| Formula | System | Theory | Remark | s-channel spin population in the atom's projector augmented-wave sphere [electrons] | Atomic p spin population (PAW sphere) [electrons] |
|---|---|---|---|---|---|
| InGaZnO4 quenched into the amorphous state at 3 K ps⁻¹ | O atom (neighbours Zn at 2.05 Å (which has 4 O), In at 2.13 Å (5 O), In at 2.18 Å (5 O), In at 2.27 Å (4 O); 2.99 Å from the defect) at an O vacancy (charge +1; the missing O was bonded to 3 In; nearest metals In at 2.1 Å, In at 2.2 Å, In at 2.3 Å, Zn at 2.9 Å and Ga at 3.4 Å) | LAK on r2SCAN geometries | a learned potential made the glass; this form is never the stable one in HSE06 | 0.013 | 0.068 |